{"compound": "orthorhombic lead zirconate", "system": "H(O) defect, Wyckoff site 4g with 2 Zr and 1 Pb neighbors at an average distance of 2.21 Å", "method": "DFT-r2SCAN", "shortest H–Zr separation, defect charge +1 [Å]": 2.21, "displacement of H from the lattice site in charge state +1 [Å]": 0.01, "shortest H–Zr separation, defect charge -1 [Å]": 2.15, "displacement of H from the lattice site in charge state -1 [Å]": 1.17}